{"formula": "single Au atom on suspended 1H-MoS2 monolayer with a 21.8° 5-7 tilt grain boundary having Mo-Mo bonds", "xc": "HSE06+rVV10 on r2SCAN+rVV10 geometries", "remark": "not checked against measurements", "through-plane migration barrier across the sheet from the landing site [eV]": 1.88}
{"formula": "one Y adatom on freestanding monolayer h-BN with a ring vacancy of six atoms whose 6 edge atoms each bear one H", "xc": "HSE06+rVV10 on r2SCAN+rVV10 geometries", "remark": "not checked against measurements; assumes that the spin changes freely", "through-plane migration barrier across the sheet from the landing site [eV]": 0.76}
{"formula": "Cs/1H-WSe2 free-standing monolayer with one Se2 double vacancy, both Se atoms of a column removed (one Cs atom)", "xc": "rev-vdW-DF2 on r2SCAN+rVV10 geometries", "remark": "not checked against measurements", "through-plane migration barrier across the sheet from the landing site [eV]": 6.77}
{"formula": "one Mo atom on free-standing monolayer h-BN with a single B vacancy, at 2% biaxial tension", "xc": "rev-vdW-DF2 on r2SCAN+rVV10 geometries", "remark": "not checked against measurements; leaving the opening costs more", "through-plane migration barrier across the sheet from the landing site [eV]": 1.68}
{"formula": "one Al atom on free-standing monolayer 1H-WSe2 with a vacancy of one W and three of its Se neighbours (cut from the upper face)", "xc": "rev-vdW-DF2 on r2SCAN+rVV10 geometries", "remark": "not checked against measurements; a trap on the path costs more to leave; from below, a trap on the path costs more to leave; leaving the opening costs more", "activation energy for passing through the sheet from above, starting from the landing site [eV]": 0.10, "Ea for penetration of the sheet from below, from the landing site [eV]": 0.89}
{"formula": "single Cu atom on suspended 1H-MoS2 monolayer with a 21.8° 5-7 tilt grain boundary having S-S bonds", "xc": "rev-vdW-DF2 on r2SCAN+rVV10 geometries", "remark": "not checked against measurements; leaving the opening costs more", "through-plane migration barrier across the sheet from the landing site [eV]": 0.27}
{"formula": "single Ir atom on unsupported 1H-phase TaS2 monolayer with one Ta atom removed", "xc": "rev-vdW-DF2", "remark": "not checked against measurements; a trap on the path costs more to leave; leaving the opening costs more", "through-plane migration barrier across the sheet from the landing site [eV]": 0.01}
{"formula": "freestanding single-vacancy graphene (one C removed) with one Se atom on it", "xc": "RPBE-D3(0) on r2SCAN+rVV10 geometries", "remark": "r2SCAN+rVV10 missed the one such barrier measured; only between two bound sites, not for getting free; partly strain, at r2SCAN+rVV10's lattice constant", "through-sheet diffusion barrier measured from the landing position [eV]": 4.25}
{"formula": "single Fe atom on freestanding 1T-TiS2 monolayer with two S vacancies at nearest sites on opposite faces", "xc": "HSE06+rVV10 on r2SCAN+rVV10 geometries", "remark": "not checked against measurements; the empty opening is metastable; a trap on the path costs more to leave", "through-plane migration barrier across the sheet from the landing site [eV]": 0.95}
{"formula": "one V atom on free-standing graphene with a divacancy whose 4 rim atoms are each terminated by one H", "xc": "RPBE on r2SCAN+rVV10 geometries", "remark": "not checked against measurements; assumes that the spin changes freely; leaving the opening costs more", "through-plane migration barrier across the sheet from the landing site [eV]": 0.92}
{"formula": "single W atom on freestanding InSe monolayer with one Se vacancy in the top Se layer", "xc": "r2SCAN+rVV10", "remark": "not checked against measurements; may not be converged; a trap on the path costs more to leave; from below, a trap on the path costs more to leave; the highest hop lies on one face, not in the crossing; assumes that the spin changes freely; leaving the opening costs more", "activation energy for passing through the sheet from above, starting from the landing site [eV]": 1.52, "Ea for penetration of the sheet from below, from the landing site [eV]": 0.65}
{"formula": "single Re adatom on a free-standing pristine 1T-PtSe2 monolayer", "xc": "HSE06+rVV10 on r2SCAN+rVV10 geometries", "remark": "not checked against measurements; may not be converged; a trap on the path costs more to leave; this method shows no barrier at that structure", "through-plane migration barrier across the sheet from the landing site [eV]": -0.03}